Within r2SCAN+rVV10 with HSE06 band edges, ThO₂ (111) deposited on CaS (100) is found to have a valence offset (film less substrate) of -1.72 eV and a conduction offset (film less substrate) of 0.914 eV. Sr₃Ti₂O₇ (001) deposited on CaF₂ (111) was studied in r2SCAN+rVV10 with HSE06 band edges, where its valence offset (film less substrate) equals 4.05 eV and its conduction offset (film less substrate) equals -1.99 eV. Cu₂HgSiSe₄ (010) deposited on SrMg₂As₂ (10-11) was studied in r2SCAN+rVV10 with HSE06 band edges, where its valence offset (film less substrate) equals -0.705 eV and its conduction offset (film less substrate) equals -1.52 eV. InGaP₂ (112) [zincblende (110)] deposited on hexagonal MoS₂ (0001) was studied in r2SCAN+rVV10 with HSE06 band edges, where its valence offset (film less substrate) equals 0.166 eV and its conduction offset (film less substrate) equals 0.500 eV.